Computed values

DFT (PBEsol) predicts that antisite disorder in Al3Ti (I4/mmm) (D022 structure, long-range order parameter 0.75, where 1 is ordered and 0 random, begun with parallel moments) (remark: relaxed without spin) has a shortest distance from Ti to the nearest Ti of 2.73 Å, a shortest distance from Ti to the nearest Al of 2.64 Å and a shortest distance from Al to the nearest Al of 2.68 Å.
HISS gives an As vacancy near the interface of Al2O3 on cation-terminated In0.5Ga0.5As(001) (4.9 Å into the In0.5Ga0.5As from interface 1, the upper cation-terminated (001) face of In0.5Ga0.5As against Al2O3) (remark: one site in one model; one charge is only metastable; includes a wider rearrangement of the stack; the same calculation in HSE06 missed its lab check) a transition level above valence band of In0.5Ga0.5As (+3/+1) of -0.10 eV, a transition level above valence band of In0.5Ga0.5As (+2/+1) of -0.40 eV, a transition level above valence band of In0.5Ga0.5As (+1/0) of 1.07 eV, a transition level above valence band of In0.5Ga0.5As (+1/-1) of 1.04 eV, a transition level above valence band of In0.5Ga0.5As (0/-1) of 1.02 eV and a transition level above valence band of In0.5Ga0.5As (-1/-2) of 1.40 eV.
DFT (PBEsol) predicts that Lu-substituted Pbca ZrO$_2$ (antipolar orthorhombic), Lu/(all cations) = 6.25%, compensating O vacancy site fraction = 1.56% (in-plane lattice fixed to the polar phase's (111) plane at 0% biaxial strain, most stable orientation of this phase, one Zr$_{30}$Lu$_2$O$_{63}$ special quasirandom structure) (remark: not checked against measurements) has an energy relative to the polar Pca21 film of -7.4 meV per formula unit.
DLPNO-CCSD(T)/CBS//B3LYP-D4 plus ωB97M-V/SMD solvation predicts that the oxidative reaction of H$_2$O$_2$ with the Si–H bond of the silicon model cluster SiH(SiH$_3$)$_2$–H in aqueous medium (reactants plus 2 explicit H2O, etchant conc. 1 M, multistep oxidative route) (remark: this method missed its lab check; the change with temperature is unreliable) has a log10 of the Eyring rate per bond in s⁻¹ (80 °C, 1 mol/L of etchant) of -9.7.